## KNb$_3$O$_9$Rb$_2$ [P3m1]
r2SCANh results
remark: doubtful: it includes the strain energy of another functional's geometry
energy relative to the composition-weighted average of KNbO$_3$ and RbNbO$_3$ in their R3m forms: 2.417 meV/atom